First-principles data

fcc Co, (001) face, d_slab = 14.1 Å by PBE -> γ_surf 2.5 J/m2 [lab value: Co (Fm-3m): mean surface energy = 1.95 J/m² (solid-vapour, near melting point)]
Mo2WS3Se3 [Cm], nanosheet, thickness of 2 layers by rev-vdW-DF2 (remark: doubtful) -> VBM depth below vacuum 5.0 eV
W2GaCuO8 [C2/c] by LDA -> hole effective mass (harmonic mean over directions) 2.177 m₀
TiCl4 [C2/c] by r2SCAN (remark: doubtful: it includes the strain energy of another functional's geometry) -> formation energy from the elements -1.8 eV per atom
Au3Cu3Sn2 [Amm2], Ag substituting for Au (site 2 of 2), 16.7% Ag by PBE -> density of states within about 0.4 eV of the Fermi energy 0.278 states/eV per atom
ordered Ga0.5Al0.5As0.25P0.75 [Fmm2] by SevenNet-0 (machine-learned potential) -> highest zone-center phonon frequency of the computed cell 384.8 cm-1, mixing energy relative to GaAlP2 and GaAlAs2 in the P-4m2 structure -3.723 meV atom⁻¹
ScInO3 [R3c], (11-20) face, d_slab = 8.2 Å by LDA -> electron affinity (EA) 4.9 eV
Fe2Si [I4/mmm], (001) surface, 17.6 Å film by PBEsol -> E_vac − EF 4.6 eV
SrAu2O4 [I41/a], Rb substituting for Sr, 1 in 4 by RPBE -> total magnetic moment per cell 1 μB, maximum spin magnetic moment on a single atom 0.082 μB
Sr6CaLa7 [Pm] by WC -> formation energy from the elements 0.1 eV per atom
TiTa2Ge2Si4 [C222], (001) face, d_slab = 13.4 Å by PBE -> γ_surf 2.4 J/m2
ordered Sr0.6Ca0.4O [C2/m] by LDA -> volume per atom 15 Å3/atom
InTe [R3m], nanosheet, thickness of 2 layers by PBE+D3(BJ) -> electron affinity (EA) 4.1 eV
Zr5C2N3 [C2/m] by PBE (remark: doubtful: it includes the strain energy of another functional's geometry) -> formation energy from the elements -1.5 eV per atom
Al6NbHf [C2/m], (010) face, d_slab = 5.8 Å by PBE -> mean nearest-neighbor separation 2.716 Å, distance between the top and bottom atomic planes of the slab 4.076 Å, separation of the closest pair of atoms 2.668 Å
MgCdSe2 [I-42d], (110) surface, 8.5 Å film by PBE0@PBE -> VBM depth below vacuum 7.0 eV